Calculated properties

Crystal, Case, Theory, Result, lab value
rhombohedral LaCuO₃, -2.4% [0001] uniaxial strain, PET-OMat-S (machine-learned potential), E(ε) − E(0) 4.180 meV/atom; uniaxial stress (tension positive) -4.773 GPa, -
2H-silicon carbide, ε_biax = -1.5% in the (112̄0) plane, DFT (r2SCAN), theoretical band gap 2.61 eV, "unstrained SiC (2H, P63mc): band gap 3.2 eV"